## Sm3Os2O10 [P-1]
r2SCAN results
total magnetization excluding 4f moments: 0.00 μB per formula unit

## Pr2Fe2O3Se2 [I4/mmm]
r2SCAN results
total magnetization excluding 4f moments: 0.00 μB per formula unit

## DyNi4Cd [F-43m]
r2SCAN results
total magnetization excluding 4f moments: 0.62 μB per formula unit
magnetization excluding 4f moments: 0.086 T
percentage spin polarisation at E_F without 4f moments: -27

## Rb2NdPuTe4 [P2/m]
r2SCAN+rVV10 results
total magnetization excluding 4f moments: 0.00 μB per formula unit

## Ba2NdWO6 [C2/m]
r2SCAN+U results
total magnetization excluding 4f moments: 0.00 μB per formula unit

## Cs4Pr6C2I13 [I41/amd]
r2SCAN+rVV10 results
total magnetization excluding 4f moments: 0.98 μB per formula unit
magnetization excluding 4f moments: 0.011 T
percentage spin polarisation at E_F without 4f moments: -11

## TbMn2Si2 [I4/mmm]
r2SCAN results
total magnetization excluding 4f moments: 0.00 μB per formula unit

## Ba2Pr2Co4O11 [P2/m]
r2SCAN+U results
total magnetization excluding 4f moments: 0.00 μB per formula unit

## DyCoC [P42/mmc]
r2SCAN results
total magnetization excluding 4f moments: 0.00 μB per formula unit

## Cs2Pm2PaSe6 [C2/m]
r2SCAN+rVV10 results
total magnetization excluding 4f moments: 1 μB per formula unit
magnetization excluding 4f moments: 0.029 T

## PrNpO2I2 [P4mm]
r2SCAN+rVV10 results
total magnetization excluding 4f moments: 0.00 μB per formula unit

## Nd6PuO12 [R-3]
r2SCAN results
total magnetization excluding 4f moments: 2 μB per formula unit
magnetization excluding 4f moments: 0.078 T